Q: What does DFT-HSE06 give for 4H-SiC (P63mc) (4H polytype, quasi-cubic (k) Si site)?
A: The d_Si–C (4 nearest C) is 1.88 Å and the spring constant along the Si–C axis for each of the 4 nearest C atoms is 10.7 eV/Å².